DFT results

WC predicts that BaTiMnAs2O (#47) (remark: doubtful: it includes the strain energy of another functional's geometry) has an energy of mixing from BaTi2As2O and BaMn2As2O in the P4/mmm structure of -24.26 meV/atom.